Computed values

Compound & Symmetry & Theory & Mean atomic volume [Å³/atom] \\
\hline
tetragonal MoWS$_{6}$ & P4cc, No. 103 & r²SCAN+D3(BJ) & 23.7 \\
In4Ga2Se5S & Cm & PET-MAD-S 1.6+D3(BJ) (machine-learned potential) & 27.0 \\
orthorhombic In$_{3}$GaTe$_{4}$ & Cmcm, No. 63 & DFT (PBE) & 32.9 \\
GeSiO4 & P21 & MACE-MPA-0 (machine-learned potential) & 15.9 \\